Relaxed structures from a DFT study of interstitial Li at the As core of the 30° Shockley partial in GaAs (F-43m)

They can include metastable forms and reference structures, such as a clean host or a free molecule. Learned potentials proposed many of the starting structures, and made any amorphous part.

The defect in the dipole's cell (As288Ga288Li, charge -1), relaxed in r2SCAN:
577
Lattice="21.4436 -19.6645 0.9696 20.3312 19.6645 -0.8532 0 0 16.0337" pbc="T T T"
As 12.512 9.423 -0.352
Ga 28.733 10.252 -0.295
As 17.204 6.131 -0.18
As 24.162 6.125 -0.152
Ga 26.467 6.947 -0.208
As 19.498 9.395 -0.163
As 26.438 9.399 -0.215
Ga 14.844 10.225 -0.23
Ga 21.815 10.209 -0.16
As 14.862 12.683 -0.203
Ga 24.129 13.481 -0.162
As 21.922 2.85 -0.07
Ga 17.262 3.677 -0.114
Ga 24.225 3.672 -0.098
Ga 19.524 6.94 -0.149
As 21.816 12.663 -0.126
Ga 17.194 13.49 -0.131
As 24.155 15.935 -0.088
Ga 15.118 0.408 0.038
Ga 22.029 0.398 0.047
As 17.253 15.945 -0.045
Ga 19.584 16.774 -0.021
As 12.841 -0.426 0.099
Ga 26.863 -2.861 0.239
Ga 12.945 -2.873 0.258
As 29.3 -6.942 0.409
Ga 10.698 -6.164 0.43
As 10.669 -3.727 0.388
As 31.644 -3.587 0.397
Ga 31.627 -6.069 0.5
As 8.393 -6.977 0.582
Ga 6.129 -2.9 0.697
Ga 34 -2.807 0.862
As 6.25 -0.439 0.972
Ga 3.958 0.416 0.971
As 41.218 -0.427 1.104
Ga 38.932 0.411 1.164
As 4.268 2.88 1.219
As 34.16 -0.365 1.28
Ga 6.651 3.696 1.352
As 6.66 6.151 1.413
Ga 34.493 3.751 1.505
As 34.532 6.193 1.532
Ga 9.008 6.934 1.578
Ga 11.339 10.259 1.626
As 11.453 2.841 1.726
As 32.194 2.998 1.673
As 13.707 6.142 1.734
Ga 29.915 7.009 1.667
As 29.896 9.449 1.684
Ga 13.765 3.686 1.816
Ga 27.686 3.682 1.848
As 27.63 6.139 1.787
Ga 16.032 6.951 1.812
As 16.012 9.408 1.789
As 22.97 9.39 1.841
Ga 18.337 10.216 1.839
Ga 25.28 10.208 1.8
As 25.271 12.658 1.83
As 18.438 2.855 1.912
As 25.39 2.855 1.91
Ga 20.75 3.668 1.921
As 20.688 6.121 1.863
Ga 23 6.937 1.852
As 18.348 12.672 1.875
Ga 20.669 13.488 1.89
Ga 23.039 16.765 1.946
As 9.447 -0.451 2.021
As 23.225 -0.424 2.047
As 30.043 -0.41 1.953
Ga 25.523 0.402 2.009
As 20.716 15.944 1.974
As 16.25 -0.411 2.084
Ga 11.696 0.413 2.092
Ga 18.555 0.404 2.055
As 18.738 -16.79 2.212
Ga 21.053 -15.961 2.184
As 21.047 -3.69 2.187
Ga 16.39 -2.863 2.199
Ga 23.359 -2.876 2.193
As 21.116 -13.506 2.259
Ga 16.505 -12.666 2.311
Ga 23.439 -12.692 2.276
As 16.508 -10.216 2.328
As 23.46 -10.235 2.298
Ga 18.817 -9.405 2.291
Ga 25.786 -9.426 2.347
As 18.794 -6.954 2.268
As 25.775 -6.967 2.313
Ga 14.147 -6.136 2.331
Ga 21.106 -6.143 2.258
As 14.093 -3.685 2.272
As 28.055 -3.683 2.287
Ga 30.374 -2.822 2.322
Ga 11.87 -9.393 2.44
As 11.84 -6.941 2.443
Ga 28.098 -6.139 2.384
Ga 9.505 -2.884 2.379
Ga 32.168 0.658 2.374
As 30.462 -10.254 2.499
As 32.798 -6.931 2.541
Ga 7.244 -6.187 2.612
As 7.242 -3.746 2.67
Ga 35.14 -6.147 2.76
As 35.191 -3.69 2.845
Ga 37.547 -2.89 2.938
As 2.856 -0.43 2.974
Ga 0.564 0.416 3.027
Ga 7.424 0.427 3.041
As 37.786 -0.436 3.147
Ga 35.505 0.367 3.244
As 7.78 2.854 3.381
As 35.622 2.856 3.458
Ga 33.381 7.007 3.548
As 10.172 6.077 3.621
Ga 10.171 3.589 3.65
Ga 31.089 3.853 3.687
As 31.056 6.267 3.673
Ga 12.502 6.933 3.712
As 12.502 9.409 3.659
Ga 28.745 10.231 3.712
As 28.848 2.862 3.839
As 17.201 6.125 3.831
Ga 26.472 6.95 3.797
As 19.497 9.392 3.845
As 26.44 9.401 3.793
Ga 14.834 10.222 3.781
Ga 21.814 10.207 3.85
As 14.851 12.685 3.809
As 21.924 2.85 3.934
As 14.942 2.853 3.857
Ga 17.263 3.67 3.9
Ga 24.226 3.669 3.908
As 24.167 6.123 3.853
Ga 19.521 6.937 3.861
As 21.819 12.663 3.884
Ga 17.184 13.489 3.882
Ga 24.133 13.48 3.854
As 24.17 15.937 3.931
Ga 22.058 0.397 4.037
Ga 28.916 0.381 3.977
As 17.235 15.945 3.974
Ga 19.566 16.774 3.992
As 19.761 -0.421 4.051
As 26.633 -0.425 4.055
Ga 15.062 0.404 4.08
As 22.2 -16.787 4.18
Ga 17.585 -15.964 4.233
Ga 24.534 -15.961 4.204
As 17.573 -3.688 4.198
As 24.537 -3.699 4.221
Ga 19.876 -2.872 4.178
As 12.744 -0.425 4.182
As 17.648 -13.506 4.298
As 24.6 -13.504 4.285
Ga 19.959 -12.687 4.27
As 19.974 -10.231 4.292
Ga 15.352 -9.403 4.34
Ga 22.292 -9.418 4.298
As 15.325 -6.956 4.318
As 22.274 -6.963 4.272
Ga 24.594 -6.153 4.302
Ga 17.63 -6.14 4.269
Ga 12.928 -2.874 4.277
Ga 26.853 -2.869 4.255
Ga 26.932 -12.685 4.37
As 13.047 -10.218 4.411
As 26.96 -10.224 4.373
As 29.303 -6.934 4.417
As 31.659 -3.583 4.401
Ga 29.295 -9.407 4.475
Ga 10.671 -6.11 4.459
Ga 31.632 -6.066 4.506
As 10.616 -3.633 4.452
As 8.392 -6.989 4.596
Ga 6.156 -2.919 4.732
Ga 34.037 -2.844 4.854
Ga 32.251 0.654 4.857
As 6.314 -0.459 4.986
Ga 4.036 0.421 4.988
As 41.158 -0.424 5.123
Ga 38.868 0.414 5.198
As 4.247 2.877 5.238
As 34.371 -0.43 5.272
Ga 6.593 3.703 5.351
As 6.649 6.156 5.419
Ga 34.515 3.757 5.479
As 34.54 6.198 5.53
As 32.232 2.978 5.636
Ga 8.997 6.933 5.586
Ga 11.334 10.257 5.635
As 11.391 2.782 5.738
As 13.685 6.11 5.744
Ga 29.91 7.007 5.705
As 29.897 9.442 5.706
Ga 13.73 3.644 5.825
Ga 27.677 3.683 5.826
As 27.625 6.138 5.795
Ga 16.016 6.932 5.819
As 16.002 9.392 5.795
As 22.968 9.384 5.849
Ga 18.329 10.204 5.846
Ga 25.278 10.195 5.81
As 25.264 12.642 5.845
As 30.243 -0.351 5.948
As 18.451 2.853 5.919
As 25.383 2.852 5.918
Ga 20.759 3.667 5.929
As 20.691 6.12 5.87
Ga 23.002 6.933 5.858
As 18.343 12.66 5.879
Ga 20.663 13.481 5.896
Ga 18.602 0.403 6.037
Ga 25.488 0.399 6.044
As 20.708 15.937 5.976
Ga 23.025 16.77 5.954
As 16.313 -0.424 6.05
As 23.201 -0.43 6.067
As 18.723 -16.787 6.224
Ga 21.043 -15.96 6.197
As 21.046 -3.694 6.197
Ga 16.411 -2.876 6.195
Ga 23.356 -2.881 6.204
As 21.111 -13.504 6.27
Ga 16.511 -12.665 6.314
Ga 23.434 -12.687 6.29
As 16.51 -10.217 6.335
As 23.459 -10.229 6.31
Ga 18.82 -9.407 6.3
As 18.794 -6.956 6.276
As 25.781 -6.954 6.326
Ga 14.164 -6.159 6.327
Ga 21.106 -6.147 6.269
As 14.119 -3.71 6.257
As 28.078 -3.661 6.293
Ga 30.402 -2.783 6.321
Ga 11.62 0.369 6.257
Ga 11.882 -9.436 6.423
Ga 25.785 -9.413 6.366
As 11.867 -6.996 6.404
Ga 28.109 -6.123 6.393
As 30.457 -10.256 6.507
As 32.792 -6.932 6.552
Ga 7.238 -6.217 6.629
Ga 9.527 -2.999 6.595
As 7.231 -3.782 6.713
Ga 35.131 -6.147 6.779
As 35.171 -3.688 6.878
As 2.824 -0.426 6.937
Ga 37.52 -2.878 6.955
Ga 0.55 0.418 7.01
Ga 7.343 0.427 7.037
As 37.69 -0.416 7.191
As 9.517 -0.619 7.279
Ga 35.4 0.45 7.328
As 7.764 2.847 7.355
As 35.602 2.908 7.479
As 10.163 6.076 7.626
Ga 33.38 6.989 7.556
Ga 10.161 3.592 7.665
Ga 31.089 3.729 7.674
As 31.076 6.18 7.674
Ga 12.496 6.928 7.72
As 12.498 9.403 7.665
Ga 28.733 10.221 7.724
As 28.818 2.883 7.839
As 17.203 6.128 7.837
Ga 26.466 6.935 7.809
As 26.435 9.384 7.804
Ga 14.832 10.211 7.788
As 14.852 12.672 7.813
Ga 29 0.439 7.913
As 14.958 2.847 7.856
As 21.926 2.847 7.945
Ga 17.27 3.676 7.901
Ga 24.227 3.668 7.918
As 24.161 6.119 7.864
Ga 19.523 6.937 7.867
As 19.494 9.39 7.854
Ga 21.81 10.203 7.858
As 21.808 12.656 7.893
Ga 17.183 13.482 7.884
Ga 24.12 13.469 7.863
As 24.14 15.919 7.935
As 26.7 -0.413 8.034
As 17.236 15.938 7.968
Ga 19.562 16.769 7.994
As 12.969 -0.466 8.135
As 19.75 -0.422 8.067
Ga 15.215 0.404 8.057
Ga 22.044 0.394 8.056
As 22.19 -16.787 8.191
Ga 24.522 -15.961 8.216
As 17.574 -3.693 8.209
As 24.544 -3.693 8.231
Ga 19.875 -2.874 8.187
Ga 17.584 -15.956 8.25
As 17.644 -13.499 8.311
As 24.595 -13.506 8.296
Ga 19.958 -12.685 8.283
As 19.975 -10.229 8.304
Ga 15.346 -9.416 8.349
Ga 22.294 -9.419 8.313
As 15.324 -6.967 8.329
As 22.277 -6.962 8.284
Ga 24.598 -6.15 8.315
Ga 17.628 -6.145 8.278
Ga 12.991 -2.927 8.28
Ga 26.862 -2.862 8.257
Ga 26.929 -12.697 8.387
As 13.04 -10.232 8.422
As 26.958 -10.234 8.387
As 29.298 -6.938 8.428
As 31.643 -3.585 8.414
Ga 29.291 -9.413 8.486
Ga 10.738 -6.307 8.459
Ga 31.626 -6.067 8.518
As 10.759 -3.901 8.456
As 8.401 -7.015 8.605
Ga 6.109 -2.912 8.74
Ga 33.999 -2.805 8.879
As 6.139 -0.448 8.934
Ga 3.903 0.418 8.985
As 41.166 -0.43 9.109
Ga 38.895 0.414 9.173
As 4.235 2.861 9.245
As 34.161 -0.363 9.296
Ga 6.606 3.655 9.366
As 6.652 6.119 9.431
Ga 34.492 3.753 9.524
As 34.529 6.195 9.551
Ga 8.995 6.92 9.599
Ga 11.333 10.251 9.642
As 11.441 2.795 9.72
As 32.193 2.997 9.692
As 13.698 6.123 9.747
Ga 29.914 6.996 9.686
As 29.899 9.432 9.705
As 9.575 -0.636 9.828
Ga 13.754 3.663 9.823
As 27.628 6.132 9.805
Ga 16.024 6.94 9.826
As 16.004 9.397 9.804
Ga 25.278 10.201 9.816
As 25.27 12.647 9.847
As 18.449 2.854 9.926
As 25.388 2.852 9.928
Ga 20.757 3.669 9.936
Ga 27.684 3.677 9.867
As 20.691 6.121 9.878
Ga 23.002 6.934 9.868
As 22.969 9.385 9.857
Ga 18.328 10.206 9.856
As 18.334 12.661 9.89
Ga 20.653 13.475 9.906
As 30.043 -0.409 9.972
Ga 25.522 0.4 10.028
As 20.687 15.928 9.986
Ga 23.001 16.746 9.959
As 16.328 -0.423 10.091
As 23.223 -0.424 10.068
Ga 11.776 0.37 10.081
Ga 18.609 0.405 10.067
As 18.729 -16.788 10.233
Ga 21.045 -15.96 10.21
As 21.047 -3.69 10.206
Ga 16.424 -2.876 10.212
Ga 23.358 -2.876 10.212
As 21.112 -13.505 10.282
Ga 16.503 -12.667 10.33
Ga 23.438 -12.7 10.308
As 16.506 -10.218 10.349
As 23.458 -10.241 10.325
Ga 18.815 -9.406 10.31
As 18.792 -6.954 10.288
As 25.774 -6.973 10.341
Ga 14.171 -6.168 10.344
Ga 21.105 -6.143 10.277
As 14.14 -3.719 10.287
As 28.053 -3.683 10.306
Ga 30.372 -2.822 10.34
Ga 25.786 -9.434 10.384
Ga 28.096 -6.14 10.405
Ga 9.576 -3.035 10.407
Ga 32.169 0.656 10.394
As 30.455 -10.266 10.516
Ga 11.891 -9.462 10.458
As 11.887 -7.034 10.464
As 32.794 -6.936 10.557
Ga 7.246 -6.203 10.625
As 7.259 -3.77 10.683
Ga 35.135 -6.151 10.777
As 35.186 -3.693 10.862
As 2.728 -0.453 10.928
Ga 7.45 0.322 10.889
Ga 37.54 -2.891 10.956
Ga 0.481 0.418 11.037
As 37.779 -0.437 11.171
Ga 35.501 0.368 11.267
As 7.838 2.758 11.334
As 35.617 2.858 11.48
As 10.178 6.058 11.627
Ga 33.383 7.001 11.579
Ga 10.206 3.565 11.669
Ga 31.088 3.851 11.707
As 31.056 6.265 11.695
Ga 12.503 6.928 11.726
As 12.501 9.404 11.672
Ga 28.742 10.23 11.729
As 17.204 6.127 11.845
Ga 26.471 6.948 11.815
As 26.439 9.397 11.81
Ga 14.832 10.219 11.797
As 14.848 12.682 11.825
As 14.953 2.854 11.864
As 28.847 2.861 11.859
Ga 17.267 3.673 11.91
Ga 24.225 3.669 11.926
As 24.167 6.122 11.871
Ga 19.523 6.937 11.875
As 19.495 9.39 11.861
Ga 21.811 10.203 11.866
As 21.811 12.655 11.897
Ga 17.18 13.486 11.899
Ga 24.123 13.475 11.865
As 24.154 15.922 11.929
Ga 28.914 0.381 11.997
As 21.924 2.851 11.952
As 17.229 15.942 11.991
Ga 19.558 16.769 12.011
As 12.862 -0.44 12.13
As 19.765 -0.418 12.085
As 26.63 -0.425 12.076
Ga 15.135 0.405 12.058
Ga 22.06 0.399 12.063
As 22.19 -16.793 12.209
Ga 24.537 -15.986 12.227
As 17.578 -3.688 12.228
As 24.534 -3.698 12.241
Ga 19.879 -2.87 12.2
Ga 17.579 -15.962 12.255
As 17.643 -13.504 12.319
As 24.602 -13.527 12.318
Ga 19.954 -12.685 12.292
As 19.97 -10.229 12.314
Ga 22.288 -9.417 12.319
As 22.27 -6.962 12.293
Ga 24.591 -6.152 12.323
Ga 17.631 -6.139 12.292
Ga 12.958 -2.894 12.269
Ga 26.85 -2.869 12.274
Ga 26.947 -12.743 12.411
As 26.966 -10.266 12.403
Ga 15.351 -9.405 12.365
As 15.328 -6.958 12.35
As 29.301 -6.943 12.435
As 10.69 -3.761 12.437
As 31.658 -3.587 12.419
As 13.05 -10.229 12.454
Ga 29.292 -9.419 12.494
Ga 10.707 -6.196 12.451
Ga 31.63 -6.071 12.523
As 8.398 -6.994 12.612
Ga 6.119 -2.882 12.699
Ga 4.026 0.301 12.843
Ga 34.037 -2.846 12.873
As 6.323 -0.476 12.903
Ga 32.253 0.652 12.878
As 41.145 -0.431 13.159
Ga 38.861 0.411 13.228
As 34.373 -0.431 13.295
As 4.278 2.803 13.26
Ga 6.689 3.557 13.362
Ga 34.513 3.757 13.503
As 6.686 6.05 13.456
As 34.539 6.198 13.561
Ga 9.012 6.912 13.597
Ga 11.335 10.252 13.649
As 11.44 2.779 13.74
As 32.231 2.977 13.656
Ga 29.909 7.015 13.725
As 29.896 9.451 13.727
As 9.377 -0.526 13.819
Ga 13.743 3.661 13.832
Ga 27.676 3.686 13.845
As 13.701 6.125 13.755
As 27.625 6.142 13.814
Ga 16.026 6.942 13.833
As 16.009 9.4 13.811
Ga 25.28 10.208 13.825
As 18.446 2.857 13.936
As 25.382 2.855 13.937
Ga 20.755 3.669 13.946
As 20.692 6.122 13.887
Ga 23.003 6.937 13.875
As 22.971 9.389 13.865
Ga 18.334 10.209 13.863
As 18.347 12.665 13.896
As 25.273 12.656 13.853
Ga 20.667 13.483 13.911
As 30.243 -0.353 13.966
As 20.716 15.939 13.99
Ga 23.035 16.771 13.96
As 16.292 -0.414 14.086
As 23.197 -0.426 14.094
Ga 11.611 0.312 14.103
Ga 18.585 0.406 14.068
Ga 25.485 0.401 14.065
As 18.72 -16.789 14.244
Ga 21.039 -15.961 14.219
As 21.042 -3.69 14.221
Ga 16.402 -2.866 14.218
Ga 23.353 -2.877 14.224
As 21.109 -13.505 14.289
Ga 16.508 -12.662 14.338
Ga 23.433 -12.691 14.309
As 23.46 -10.233 14.326
Ga 18.816 -9.403 14.322
As 18.79 -6.952 14.302
As 25.782 -6.96 14.341
Ga 21.102 -6.142 14.289
As 14.109 -3.691 14.288
As 28.077 -3.664 14.309
Ga 30.402 -2.786 14.338
As 16.507 -10.213 14.362
Ga 25.788 -9.422 14.379
Ga 14.156 -6.141 14.352
Ga 28.108 -6.127 14.409
Ga 9.531 -2.861 14.431
As 30.459 -10.272 14.521
Ga 11.879 -9.419 14.463
As 11.86 -6.978 14.454
As 32.792 -6.936 14.568
Ga 7.24 -6.166 14.635
As 7.245 -3.733 14.68
Ga 35.132 -6.148 14.796
As 35.174 -3.689 14.897
As 2.872 -0.425 14.926
Li 5.876 1.092 14.882
Ga 37.525 -2.879 14.976
Ga 0.588 0.414 15.023
As 37.7 -0.419 15.224
Ga 35.407 0.446 15.354
As 7.925 2.774 15.497
As 35.604 2.903 15.499
As 10.201 6.112 15.642
Ga 33.376 7.003 15.583
Ga 10.257 3.646 15.677
Ga 31.089 3.734 15.691
As 31.075 6.186 15.692
Ga 12.524 6.955 15.733
Ga 8.406 0.262 15.872
Ga 29.001 0.441 15.929
As 14.948 2.858 15.874
As 28.819 2.886 15.856
As 19.729 -0.417 16.099
As 26.702 -0.412 16.05
As 22.206 -16.79 16.202
Ga 24.542 -15.969 16.216
As 17.559 -3.682 16.236
As 24.545 -3.691 16.245
Ga 19.864 -2.869 16.21
Ga 17.584 -15.959 16.268
As 17.645 -13.501 16.328
As 24.604 -13.512 16.306
Ga 19.957 -12.684 16.3
As 19.975 -10.228 16.32
Ga 22.293 -9.415 16.325
As 22.278 -6.96 16.298
Ga 17.619 -6.135 16.302
Ga 24.598 -6.147 16.326
Ga 26.944 -12.719 16.386
As 26.965 -10.249 16.392
Ga 15.341 -9.401 16.372
As 15.312 -6.95 16.356
As 13.033 -10.212 16.458
Ga 29.295 -9.418 16.497
